First-principles data

Crystal; Method; Remark; Shortest adatom–W bond length at the saddle point of the hop with the lowest activation energy [Å]; Adatom height at the transition state of the easiest hop, relative to the clean surface's outermost atom [Å]; net atomic charge from Bader analysis at the saddle of the easiest hop [e]; Magnitude of the adatom's Hirshfeld magnetic moment (spin only) at the easiest hop's transition state [μB]
Ru monomer on W(110) with a quarter of the first-layer atoms replaced by Al; r²SCAN+rVV10; the added element's arrangement is assumed; 2.26; 1.57; -0.95; 0.54